compound  symmetry  case  functional  remark  result
wurtzite BeO  -  Ti substituting for Be, with the pure elements as reservoirs  hybrid DFT (HSE06)  a hybrid suits this metal reservoir poorly; not checked against measurements  defect formation energy with EF halfway between the VBM and CBM 3.15 eV; stable charge state q at midgap EF 1 e; formation energy at the VBM for charge state +2 -4.91 eV; formation energy at the VBM for charge state +1 -1.63 eV; formation energy at the VBM for charge state 0 3.77 eV; formation energy at the VBM for charge state -1 12.02 eV
self-adatom on the (331) surface of face-centered cubic iridium  -  in a larger cell of 180 sites, ideal cut  DFT (PBEsol)  the same calculation in r2SCAN missed its lab check  migration barrier along [-110] 1.12 eV; migration energy perpendicular to [-110] 1.70 eV
a free-standing (001) film of 6 cation layers cut from monoclinic (P21/c) ZrO2  -  with 2 × (O replaced by 2 F) on each face per 27 Å² cell  r2SCAN+rVV10  not checked against measurements; the k-mesh can miss a band edge  E_vac − E_VBM averaged over both surfaces 9.42 eV; depth of the conduction band minimum below the vacuum level, averaged over both faces 5.12 eV; calculated band gap (counting any surface states) 4.30 eV
Ba2N  R-3m  r2SCAN structure  PBEsol + Boltzmann transport with a constant mean free path  the same calculation in r2SCAN missed its lab check; without dispersion, so weakly bound layers or chains may lie too far apart; so anisotropic that a polycrystal's value can lie far from the mean  Hall carrier concentration nH at 295 K (from the magnitude of the mean RH) 0.871 ×10²² cm⁻³; Hall mobility μH at 295 K per nanometer of mean free path 2.15 cm² V⁻¹ s⁻¹
diamond cubic Si  Fd-3m  Sb on Si's site next to a vacancy of Si, net spin 0 μB at charge +1 and 1 μB at charge 0  HSE06 + one-dimensional multiphonon theory  the spin is unsure; such values missed their lab check badly, and real capture can be far faster  direct multiphonon-emission cross section for valence-band hole capture at room temperature, q = 0 2.1e-14 cm²; direct multiphonon-emission cross section for valence-band hole capture at 150 K, q = 0 2.1e-14 cm²; direct multiphonon-emission cross section for valence-band hole capture at 450 K, q = 0 1.9e-14 cm²; hole trapping coefficient at room temperature via direct multiphonon emission, trap charge state 0 prior to capture 3.2e-07 cm³/s; activation energy of the hole capture cross section near 300 K for charge state 0 0.00 eV
clean Mo(110)  -  reaction MoO2Cl2 → MoO2Cl* + Cl* at a full inhibitor layer of hexanethiol (bound by HexSH → C6H13* + S* + ½ H2; 2.6 per nm²), 1.54 nm² cell  optB88-vdW//r2SCAN+rVV10  not checked against measurements; a higher saddle may lie on the way; from a constrained structure, not a true saddle; the inhibitors move aside, over an unknown barrier  ΔETS (vs. separated reactants) -2.02 eV; transition-state energy relative to the adsorbed state 0.26 eV
alpha-quartz SiO2  P3221  C on O's site next to S on O's site, charge 0, C1 symmetry  RPBE at r2SCAN's lattice  -  C-S bond distance at the defect site 1.779 Å
Ce-doped polar orthorhombic ZrO2 (Pca2₁) with Ce on 6.25% of cation sites  -  (001) film at -3% biaxial strain, one quasi-random Zr30Ce2O64 cell, uniform polarization reversal with oxygen crossing the cation planes, through Pbcm  r2SCAN+rVV10  this method missed its lab check; real films switch at far lower fields  intrinsic coercive field from max. dE/dP along the path, forward switching 14.4 MV/cm; homogeneous-switching coercive field from the path's steepest slope, backward 14.3 MV/cm
RuH(PF3)(ads) → RuH(ads) + PF3(ads) on RuAl(100) with Al termination  -  -  harmonic transition-state theory on r2SCAN+rVV10//rev-vdW-DF2  the same calculation in rev-vdW-DF2 missed its lab check on barriers  log10(k1/s⁻¹), forward step, T = 200 °C -7.2; log10(k1/s⁻¹), forward step, T = 300 °C -3.5; log10(k1/s⁻¹), forward step, T = 400 °C -1.0
amorphous InGaZnO4  -  O atom (bonded to 3 In; 2.87 Å from the defect) at interstitial H (charge -1; as H on metal; nearest metals Zn at 1.6 Å, In at 2.0 Å, Zn at 2.5 Å, Zn at 2.5 Å and Ga at 3.0 Å)  LAK on r2SCAN geometries  such values missed their lab check; a learned potential made the glass; usually not the lowest form at this charge  electric quadrupole coupling constant C_Q of the O-17 nucleus 3.10 MHz
aminated monoclinic HfO2(001), with 3.8 bridging NH2 and 3.8 bridging OH per nm²  -  band of the bend of OH bonded to two Hf (the higher in wavenumber of 2 such; 4 modes per cell), 1.1 nm² cell  rev-vdW-DF2  not checked against measurements  IR intensity per cell with the field normal to the surface 2.2 km/mol
a-Si3N4 with 4.3 NH2/nm² and 4.3 NH/nm²  -  inhibitor layer of 1,2-ethanedithiol (bound by ethanedithiol + NH2* → C2H5S2* + NH3), 1.16 nm² cell, 0.9 molecules per nm²  r2SCAN+rVV10  one patch of a glass that a learned potential made; the slab has a lower form; this layer may not form  highest occupied state of the slab referenced to the vacuum level -4.92 eV; vacuum-referenced conduction band minimum (CBM) of the slab -0.95 eV
the reactant complex of the gas-phase protolysis WO2Cl2 + CH3OH → WO2(CH3O)Cl + HCl  -  singlet  ωB97X-D3(BJ)  -  S − S(separated reactants) at 298 K and 1 bar -157.1 J/(mol K); net Hirshfeld charge on the first reactant moiety -0.26 e
4H-SiC  P63mc  B–B defect pair (B_{C}–B_{C}), 4H polytype, charge +1, spin 1/2, on the quasi-cubic site of C and the quasi-cubic site of C, about C1 symmetry, nucleus: C with 4 Si at 1.88 to 1.90 Å, 3.24 Å from the atom with the most spin  hybrid DFT (HSE06)  probably depends on the cell's size  carbon-13 contact hyperfine coupling 4.54 MHz; b(¹³C) (where A∥ = a + 2b) 5.41 MHz; Voronoi atomic spin population ρ 0.047 electrons; s-orbital spin population in the atom's PAW sphere 0.002 electrons; Np↑ − Np↓ in the atom's PAW sphere 0.029 electrons
the fourth transition state in the aqueous cleavage of the Si-O bond of SiF3-OSi(OH)3 (a cluster model of SiO2) by HF2⁻ with NH4⁺  -  3 further explicit waters, etchant at 1 mol/L, its parts already together, associative path; at this point: Si-O breaks  ωB97M-V/SMD//B3LYP-D4  -  WBI(Si–O_leaving) 0.03; IAO-derived charge of the silicon center 2.09 e; q_IAO(leaving O) -0.92 e
clean NiAl(110) surface  -  N atom (bonded to 2 C and Zr; one of 2 alike) of intact adsorbed Zr(NMe2)4, coverage 1.08 per nm²  r2SCAN on r2SCAN+rVV10 geometries  the hole is probably overscreened in this small cell  Bader charge of N with the core hole (hole charge included) -1.19 e; Bader electrons gained by the adsorbate upon core-hole creation (overestimates the charge transfer) 0.62
a-TiO2 slab with 4.1 surface OH per nm²  -  reaction [C5H5N]H* + Ru(EtCp)2 → [C5H5N]Ru(EtCp)* + EtCpH (Ru(EtCp)2 = bis(ethylcyclopentadienyl)ruthenium) at a full inhibitor layer of pyridine (bound by pyridine + H* → C5H6N*; 1.4 per nm²), 1.46 nm² cell, gas at 10 Pa  transition-state theory on r2SCAN+rVV10  not checked against measurements; one patch of a glass that a learned potential made; the reference layer relaxed to a lower form; with estimated vibrations  lg(A/s⁻¹) for the forward reaction of the adsorbed reactant, T = 250 °C 12.7; log k (base 10, k in s⁻¹) for the surface reaction from the adsorbed state at 250 °C -11.9
Zr4Al3  P6/mmm  off-center C on Zr's site, the 2e Zr site  DFT (PBEsol)  not checked against measurements; a host atom left its site as it relaxed  E_f − E_f,min for C sites, Zr-rich limit bounded by zero native defect formation energy 1.67 eV; E_f − E_f,min for C sites, Al-rich limit bounded by zero native defect formation energy 0.48 eV; formation energy relative to the most stable C site, at the midpoint of the chemical potential range 1.08 eV
Si vacancy on CrB-structured LuSi(010) with Lu termination  -  ideal cut, lowest-energy termination  DFT (r2SCAN)  not checked against measurements; uses lower magnetic states in which it wasn't relaxed; this ideal face wouldn't be stable in equilibrium  Vineyard prefactor for hopping along [001] 190 THz; size of the imaginary frequency along the reaction coordinate at the transition state, migration along [001] 3.1 THz
Cu2O(100) with a bridging OH density of 5.6 nm⁻², as a model of the native oxide on Cu  -  reaction O-H* + MoF6 → O-MoF5* + HF, 1.43 nm² cell  HSE06-D3(BJ)//r2SCAN+rVV10  r2SCAN+rVV10 missed its lab check on barriers; a spin crossing wasn't calculated; a structure isn't fully relaxed; an electron probably moves on adsorption; its electronic state is in doubt; the adsorbed molecule is an ion  transition-state energy relative to the adsorbed state 0.67 eV
the reaction RuH2(PF3)3* → RuH(PF3)3* + H* on Ru(0001)  -  -  optB88-vdW//rev-vdW-DF2  the same calculation in rev-vdW-DF2 missed its lab check  transition-state energy relative to the adsorbed reactant 0.10 eV
NiHg4  Im-3m  r2SCAN structure  r2SCAN+SOC  -  ρλ at constant λ 26.3 ×10⁻¹⁶ Ω m²
SiGe (F-43m) with N on 1.56% of the Si sites (3.7×10²⁰ cm⁻³)  -  ordered alloy, periodic array of neutral dopants, at the undoped r2SCAN lattice, no spin-orbit coupling  DFT (r2SCAN)  not checked against measurements  L-valley energy relative to the conduction band minimum in the undoped host 0.421 eV; doping-induced shift of the L valley relative to the conduction band edge -0.031 eV
gaseous ZnCl2(C2H4)  -  name: dichloro(ethylene)zinc  B2GP-PLYP-D3(BJ)//ωB97X-D3(BJ)  not checked against measurements; DFT may falsely share the charge between the ion's pieces  adiabatic ionization energy (AIE) with the cation as a loose complex of fragments 9.87 eV
TiSi  Pnma  interstitial B  LAK + defect scattering theory  not checked against measurements; only the initial slope, as a whole at.% may add far less  Tr(Δρ0)/(3c) (c → 0) 29.5 μΩ cm per at.%
N-decorated O vacancy near the interface of amorphous Al2O3 on amorphous InGaZn4O7  -  6.4 Å into the amorphous InGaZn4O7 from interface 1  HISS  one site in one model; a metastable level in HSE06; the same calculation in HSE06 missed its lab check  ε(0/-1) − E_VBM, a-InGaZn4O7 1.41 eV
surplus Li atom in BPSG with three B and two P atoms per 14 Si atoms  -  charge +1, Fermi level at mid-gap, mean over cells' lowest sites  DFT (r2SCAN)  not checked against measurements; the glass is a bond-switching model  formation energy in the Li-rich limit (bulk Li reference) -2.48 eV; E_sol vs. isolated Li atom -4.06 eV
gaseous SiF3(NHMe2)  -  name: (dimethylamine)trifluorosilicon  ωB97M-V//ωB97X-D3(BJ)  not checked against measurements  adiabatic electron affinity (optimised anion fragmented but still loosely held together) 2.18 eV
gaseous Pt(CO)2(OH2)⁺  -  doublet, cation of: aquadicarbonylplatinum  ωB97X-D3(BJ)  a structure keeps a stray imaginary mode  shortest central atom–ligand distance d(Pt–C) 1.909 Å; largest Pt–C separation between centre and ligand 1.993 Å; r(Pt-O) (center to ligand) 2.155 Å; C-Pt-C bond angle 99 °; narrowest C–Pt–O angle 101 °; max. bond angle C-Pt-O 161 °
La-doped polar orthorhombic Hf0.5Zr0.5O2 (Pca2₁) with La on 6.25% of cation sites and charge-compensating vacancies on 1.56% of O sites  -  (001) film at 0% biaxial strain, one quasi-random Hf15Zr15La2O63 cell, uniform polarization reversal with oxygen crossing the cation planes, through Pbcm  DFT (LDA)  the same calculation in r2SCAN+rVV10 missed its lab check; real films switch at far lower fields  intrinsic coercive field from max. dE/dP along the path, forward switching 17.4 MV/cm; homogeneous-switching coercive field from the path's steepest slope, backward 16.8 MV/cm
gas-phase reaction SeH(NH2) → SeH + NH2  -  -  a collision-limit estimate on PBE0-D3(BJ)  not checked against measurements  log10 of an upper bound on the high-pressure rate constant in s⁻¹ at 200 °C -8.5; log10 of an upper bound on the high-pressure rate constant in s⁻¹ at 300 °C -4.0; log10 of an upper bound on the high-pressure rate constant in s⁻¹ at 400 °C -0.8
B4C  Cm  Si interstitial  hybrid DFT (HSE06)  the guest may have taken a host atom's site  minimum Si–B interatomic distance in charge state 0 1.86 Å; minimum Si–B interatomic distance in charge state -2 1.84 Å